First-principles data

Calculations on Hg substituting for In in Nb3In (P4/mmm) (1 in 8) with SevenNet-0 (machine-learned potential) yield an energy of substitution of 0.54 eV.

With DFT-PBEsol, we obtain for a Cd dopant on an Ag site (Cd_Ag) (13-fold site) in hexagonal Ag₂Sn (P6̄2m, #189) (sublattice concentration 1/18) an energy of substitution of 0.19 eV.

Calculations on a vanadium dopant on a Ge site (site 1 of 2) in orthorhombic GeS₂ (Fdd2, #43) (sublattice concentration 1/12) with vdW-DF-C09 (remark: doubtful: it includes the strain energy of another functional's geometry) yield an energy of substitution of -0.82 eV.

With DFT-r2SCAN, we obtain for a Te dopant on an As site (Te_As) (site 2 of 2) in rhombohedral In₇P₃As₄ (R3, #146) (sublattice concentration 1/8) (remark: doubtful) an energy of substitution of 0.43 eV.